Calculated properties

compound, method, reaction entropy at 298 K and 1 bar [J/(mol K)], zero-point contribution to the reaction enthalpy [kJ/mol]
gas-phase protolysis YCp3 + HCOOH → Y(HCOO)Cp2 + CpH, ωB97X-D3(BJ), 31.4, -4.9